Simulation summary

According to DFT (PBEsol), ScTiRu (space group P-62m) has an average DOS within approximately ±0.2 eV of the Fermi level of 1.163 states/eV per atom.
At the HSE03+SOC level, SnSTe (space group P2/m) shows a calculated band gap of 0.00 eV.
At the DFT (PBEsol) level, Ta3Nb2C5 (space group Immm) (+0.75% biaxial strain in the (010) plane) shows a cell volume per atom of 11.1 Å³ per atom.
According to hybrid DFT (HSE06), β-MoSi₂ (space group P6₂22) has a calculated band gap of 0.52 eV.
According to DFT (r2SCAN), CsKI₂O₆ (space group Pm) has a cell volume per atom of 19.1 Å³ per atom.
At the DFT (PBEsol) level, KNaMnCl₆ (space group P312) shows a stiffness matrix element C44 of 6.38 GPa, a maximum site-projected spin moment of 2.766 μ_B, a VRH Poisson's ratio of 0.340, an aggregate compressional wave velocity VP of 2.924 km s⁻¹, a transverse elastic wave velocity in the polycrystal of 1.439 km s⁻¹ and a ΘD (elastic) of 158.7 K.
At the hybrid DFT (HSE06) level, BeZnSe₂ (space group Cm) (+1.6% uniaxial deformation along [010]) shows a calculated Eg (direct) of 3.501 eV, a strain energy of 1.535 meV/atom and a longitudinal stress in uniaxial tension (+) or compression (−) of 1.595 GPa.
According to optPBE-vdW, MoSe2 (space group C2/m) (at 1 GPa) has a cell volume per atom of 21.4 Å³ per atom.